{"compound": "zinc blende AlN", "system": "sheared by +4.5% between the [110] and [001] axes", "method": "MGGAC", "remark": "doubtful", "conduction-band effective mass [m₀]": 0.38}
{"compound": "RbBrCl2", "space_group": "R-3m", "system": "-2% isotropic strain within the (0001) plane", "method": "HSE06 hybrid DFT", "conduction-band effective mass [m₀]": 0.99}
{"compound": "ScCa2TaO6", "space_group": "Fm-3m", "system": "at the lattice parameters of ScPb2TaO6", "method": "BEEF-vdW", "conduction-band effective mass [m₀]": 0.62}
{"compound": "K2MgCl2I2", "space_group": "I4/mmm", "method": "LMBJ", "conduction-band effective mass [m₀]": 0.61}
{"compound": "NaBaZnBi", "space_group": "F-43m", "method": "DFT-LDA", "remark": "doubtful", "conduction-band effective mass [m₀]": 0.18}
{"compound": "BaSbO3", "space_group": "C2/m", "method": "DFT (PBEsol)", "remark": "doubtful", "conduction-band effective mass [m₀]": 0.27}
{"compound": "HfZrMo4O16", "space_group": "C2/m", "system": "+3% uniaxial strain along [100], other dimensions held", "method": "DFT (PBEsol)", "remark": "doubtful", "conduction-band effective mass [m₀]": 0.91}
{"compound": "Y2C3N6", "space_group": "C2/m", "system": "-1.2% biaxial strain in the (001) plane", "method": "SCAN", "conduction-band effective mass [m₀]": 0.80}